r2SCAN+rVV10 run on cubic zinc-blende GaN with 8.33% of the cations substituted by Li and 16.7% by Hf, relaxed lattice parameters and positions (zero stress), one Ga36Hf8Li4N48 SQS, no configurational averaging finished: effective coordination of N atoms = 3.9, average bond length lav of N = 1.973 angstrom
r2SCAN+rVV10 run on GaN, layered hexagonal, buckling suppressed by constraint, cation-site dopants Ca (25%) and Ge (25%), relaxed lattice parameters and positions (zero stress), one Ga24Ca12Ge12N48 SQS, no configurational averaging finished: effective coordination of N atoms = 3.3, average bond length lav of N = 1.975 angstrom